Q: What does r2SCAN+rVV10 give for NbIO6 [R-3, no. 148]?
A: The theoretical density is 5.42 g/cm³, the ΔE vs. competing phases is 30 meV atom⁻¹ and the E_coh is 4.55 eV/atom.

Q: What does r2SCAN meta-GGA give for ZnBaF4 [I41/a, no. 88]?
A: The theoretical density is 4.64 g/cm³, the ΔE vs. competing phases is 47 meV atom⁻¹ and the E_coh is 4.53 eV/atom.

Task: estimate the r2SCAN meta-GGA result for MoTiN2 [P63/mmc, no. 194].
Answer: theoretical density 7.33 g/cm³, ΔE vs. competing phases 202 meV atom⁻¹, E_coh 6.01 eV/atom and DOS(EF) 0.69 per eV per atom

Task: estimate the r2SCAN meta-GGA result for Pd4Li7H6 [I4/mmm, no. 139] (spin-restricted).
Answer: theoretical density 4.67 g/cm³, E_coh 2.88 eV/atom and DOS(EF) 0.12 per eV per atom

Q: What does r2SCAN meta-GGA give for BiPb2F7 [Imm2, no. 44]?
A: The theoretical density is 8.11 g/cm³ and the E_coh is 3.95 eV/atom.

Q: What does r2SCAN+rVV10 give for CsYZr3N5 [P63mc]?
A: The theoretical density is 6.46 g/cm³, the ΔE vs. competing phases is 36 meV atom⁻¹, the E_coh is 6.42 eV/atom and the DOS(EF) is 0.13 per eV per atom.

Task: estimate the r2SCAN meta-GGA result for SrCa3O4 [Cmmm].
Answer: theoretical density 3.86 g/cm³, ΔE vs. competing phases 29 meV atom⁻¹ and E_coh 5.55 eV/atom

Q: What does r2SCAN meta-GGA give for CaCs2H4 [I4/mmm, no. 139]?
A: The theoretical density is 3.15 g/cm³, the ΔE vs. competing phases is -5 meV atom⁻¹ and the E_coh is 2.28 eV/atom.

Q: What does r2SCAN meta-GGA give for K2NiF4-type ZnRb2F4?
A: The theoretical density is 4.44 g/cm³, the ΔE vs. competing phases is -12 meV atom⁻¹ and the E_coh is 3.78 eV/atom.

Q: What does r2SCAN meta-GGA give for NpGeS [Pmmn, no. 59]?
A: The theoretical density is 8.75 g/cm³, the ΔE vs. competing phases is 30 meV atom⁻¹, the E_coh is 5.08 eV/atom and the DOS(EF) is 0.57 per eV per atom.

Task: estimate the DFT (PBE) result for BaSrPt [F-43m].
Answer: theoretical density 6.38 g/cm³, ΔE vs. competing phases 25 meV atom⁻¹, E_coh 3.63 eV/atom and DOS(EF) 0.23 per eV per atom

Q: What does r2SCAN meta-GGA give for Pt2Ca5Sb [I4/mcm, no. 140]?
A: The theoretical density is 5.38 g/cm³, the ΔE vs. competing phases is 12 meV atom⁻¹, the E_coh is 4.01 eV/atom and the DOS(EF) is 0.55 per eV per atom.

Q: What does r2SCAN meta-GGA give for β-AlH3?
A: The theoretical density is 1.09 g/cm³, the ΔE vs. competing phases is 10 meV atom⁻¹ and the E_coh is 2.71 eV/atom.
As measured, AlH3 (R-3c) has a density of 1.48 g/cm³ and a cohesive energy of 2.67 eV per atom.

Q: What does r2SCAN+rVV10 give for Ba2La2CuGa3 [Pmm2]?
A: The theoretical density is 5.82 g/cm³, the ΔE vs. competing phases is 81 meV atom⁻¹, the E_coh is 3.68 eV/atom and the DOS(EF) is 0.51 per eV per atom.

Q: What does r2SCAN meta-GGA give for Sn8Zr3O22 [P-1, no. 2]?
A: The theoretical density is 6.57 g/cm³, the ΔE vs. competing phases is 36 meV atom⁻¹ and the E_coh is 5.55 eV/atom.

Q: What does r2SCAN+rVV10 give for AuThGe [P63/mmc, no. 194]?
A: The theoretical density is 12.23 g/cm³, the ΔE vs. competing phases is 10 meV atom⁻¹, the E_coh is 5.55 eV/atom and the DOS(EF) is 0.80 per eV per atom.

Q: What does r2SCAN meta-GGA give for SnLa3CN [P4mm, no. 99]?
A: The theoretical density is 5.86 g/cm³, the E_coh is 5.39 eV/atom and the DOS(EF) is 0.461 per eV per atom.

Task: estimate the r2SCAN+rVV10 result for Cu2SiSe3 [C2, no. 5].
Answer: theoretical density 5.32 g/cm³, ΔE vs. competing phases 31 meV atom⁻¹ and E_coh 3.86 eV/atom
As measured, Cu2SiSe3 (β, monoclinic, Cc) has a density of 5.237 g/cm³ (X-ray density).

Task: estimate the r2SCAN meta-GGA result for Be2OsH6 [Fm-3m, no. 225].
Answer: theoretical density 6.31 g/cm³, ΔE vs. competing phases 239 meV atom⁻¹ and E_coh 3.17 eV/atom

Q: What does r2SCAN+rVV10 give for CaCN2 [R-3m, no. 166]?
A: The theoretical density is 2.32 g/cm³, the ΔE vs. competing phases is -451 meV atom⁻¹ and the E_coh is 5.94 eV/atom.
Measurements on it find a density of 2.29 g/cm³ (hexagonal, 298 K).

Q: What does r2SCAN meta-GGA give for Mo5N6 [P63/mcm, no. 193]?
A: The theoretical density is 8.17 g/cm³, the E_coh is 5.77 eV/atom and the DOS(EF) is 0.08 per eV per atom.

Task: estimate the r2SCAN meta-GGA result for MgRu2Sb [Fm-3m].
Answer: theoretical density 9.46 g/cm³, ΔE vs. competing phases 39 meV atom⁻¹, E_coh 4.44 eV/atom and DOS(EF) 0.35 per eV per atom

Q: What does r2SCAN+rVV10 give for SnIn3I5 [P-3m1, no. 164]?
A: The theoretical density is 4.90 g/cm³, the ΔE vs. competing phases is 94 meV atom⁻¹ and the E_coh is 2.50 eV/atom.

Task: estimate the r2SCAN+rVV10 result for KCs2H3 [P4/mmm, no. 123].
Answer: theoretical density 3.52 g/cm³ and E_coh 1.85 eV/atom

Task: estimate the r2SCAN+rVV10 result for PdHg2Cl7 [P-1, no. 2].
Answer: theoretical density 5.02 g/cm³, ΔE vs. competing phases 38 meV atom⁻¹ and E_coh 2.24 eV/atom

Task: estimate the r2SCAN meta-GGA result for AuLaSi [I41md, no. 109].
Answer: theoretical density 8.62 g/cm³, ΔE vs. competing phases 18 meV atom⁻¹, E_coh 4.92 eV/atom and DOS(EF) 0.67 per eV per atom

Q: What does r2SCAN meta-GGA give for Ni2SbTe2 [P63/mmc, no. 194]?
A: The theoretical density is 7.56 g/cm³, the ΔE vs. competing phases is -35 meV atom⁻¹, the E_coh is 3.54 eV/atom and the DOS(EF) is 0.43 per eV per atom.

Q: What does r2SCAN meta-GGA give for PtY [Pm-3m, no. 221]?
A: The theoretical density is 11.17 g/cm³, the ΔE vs. competing phases is 77 meV atom⁻¹, the E_coh is 6.18 eV/atom and the DOS(EF) is 0.50 per eV per atom.

Q: What does r2SCAN meta-GGA give for Ga2RuMnLa2 [P-4m2, no. 115]?
A: The theoretical density is 6.98 g/cm³, the E_coh is 4.34 eV/atom and the DOS(EF) is 0.466 per eV per atom.

Task: estimate the r2SCAN+rVV10 result for Tl2BrF [R-3m, no. 166].
Answer: theoretical density 7.77 g/cm³, ΔE vs. competing phases 62 meV atom⁻¹ and E_coh 3.13 eV/atom

Q: What does DFT (PBE) give for La3Lu [Pm-3m]?
A: The theoretical density is 7.02 g/cm³, the E_coh is 4.21 eV/atom and the DOS(EF) is 1.26 per eV per atom.

Q: What does r2SCAN+rVV10 give for Cu3I2Cl [Pnnm, no. 58]?
A: The theoretical density is 5.71 g/cm³ and the E_coh is 3.06 eV/atom.